formula, space group, system, functional, remark, result
monoclinic yttrium aluminum indium oxide (Y6Al5InO18), #8, -, DFT-PBEsol, -, transverse sound velocity v_t of the polycrystalline aggregate 4.116 km/s; elastic Debye temperature θ_D 598.3 K
rhombohedral InGa4N2As3, #160, under an applied pressure of 3 GPa, DFT-r2SCAN, without LO-TO splitting, highest Γ-point phonon frequency 631 cm⁻¹
D022 NbPd3, -, applied [110]–[001] shear of +3.6%, optB86b-vdW, -, calculated energy gap 0.00 eV
monoclinic mercury(II) molybdate (HgMoO4), #15, (100) plane strained biaxially by +1.2%, DFT-HSE06, -, calculated energy gap 3.62 eV
cubic hafnium tantalum fluoride (HfTaF6), #225, -, MACE-MPA-0 (machine-learned potential), -, atomic volume 18.5 Å^3/atom
orthorhombic intermetallic HfInSn, #63, -, vdW-DF-cx, -, average DOS within approximately ±0.2 eV of the Fermi level 0.493 states/eV per atom
orthorhombic beryllium palladium oxide (Be2PdO4), #65, -, r2SCAN+D3(BJ), -, formation energy per atom -1.38 eV atom⁻¹
rhombohedral sodium cadmium tin chloride (Na2CdSnCl6), #146, -, PET-MAD-S 1.6 (machine-learned potential), -, formation energy per atom -1.58 eV atom⁻¹
rhombohedral intermetallic CrMo3Ru2, #166, -, r2SCAN+SOC, -, atomic volume 14.6 Å^3/atom
tetragonal cobalt hafnium silicide (Co2HfSi2), #139, -, DFT-r2SCAN, without LO-TO splitting, highest Γ-point phonon frequency 536 cm⁻¹
LiCo2GaS4, I-42m, -, DFT-r2SCAN, -, magnetization M 0.00 μB/atom
orthorhombic intermetallic MgRuIn, #47, -, DFT-HSE06, -, formation energy per atom -0.12 eV atom⁻¹
tetragonal cesium sodium indium silicide (CsNaIn2Si2), #99, -, vdW-DF2, -, average DOS within approximately ±0.2 eV of the Fermi level 0.272 states/eV per atom
rhombohedral cadmium zinc sulfide (CdZnS2), #160, -2.4% [0001] uniaxial strain, DFT-PBEsol, -, lowest optical phonon frequency at Γ (imaginary shown as negative) 49.83 cm⁻¹
triclinic ZnGa2STe2Se, #1, (100) plane strained biaxially by +1.6%, DFT-PBEsol, -, "E(ε) − E(0) 2.839 meV/atom; average in-plane normal stress (+ tensile, − compressive) 1.072 GPa"
tetragonal intermetallic TiV3, #123, -, DFT (LDA), -, average DOS within approximately ±0.2 eV of the Fermi level 1.886 states/eV per atom; Fermi velocity averaged over the Fermi surface 3.228 10⁵ m/s
orthorhombic tin zinc oxide (Sn3ZnO4), #38, -, vdW-DF3-opt2, -, atomic volume 17.8 Å^3/atom
cubic intermetallic PdMn7, #225, -, MACE-MPA-0 (machine-learned potential), without LO-TO splitting, highest Γ-point phonon frequency 215 cm⁻¹
orthorhombic In3PAsSb, #20, -, DFT-PBEsol, -, "lowest optical phonon frequency at Γ (imaginary shown as negative) 42.63 cm⁻¹; lattice thermal conductivity at 300 K, averaged over x, y and z 10.64 W/(m K); isotopically pure lattice thermal conductivity κ_pure at 300 K, averaged over x, y and z 10.66 W/(m K)"
NbW2Mo, F-43m, -, DFT-PBEsol, -, atomic volume 16.0 Å^3/atom
In2Al2AsBi3, P3m1, -, PET-OMAD-S (machine-learned potential), -, formation energy per atom 0.03 eV atom⁻¹
monoclinic calcium magnesium selenide (CaMg5Se6), #12, "+1% (100) biaxial strain, out-of-plane dimension fixed", DFT-PBEsol, -, "lowest optical phonon frequency at Γ (imaginary shown as negative) 87.94 cm⁻¹; relative permittivity ε_r (electronic contribution, averaged over directions) 6.606; long-wavelength refractive index n_∞ averaged over polarisation directions 2.570"
CsRb2Na3As2, R-3m, -, DFT (LDA), -, atomic volume 34.5 Å^3/atom
rhombohedral strontium calcium oxide (SrCaO2), #166, -, PET-OMat-S+D3(BJ) (machine-learned potential), -, Voigt–Reuss–Hill shear modulus 64.75 GPa; VRH Young's modulus 159.6 GPa; elastic stiffness c11 180.4 GPa; elastic stiffness c12 56.82 GPa; elastic stiffness c13 59.08 GPa; elastic stiffness c33 184.1 GPa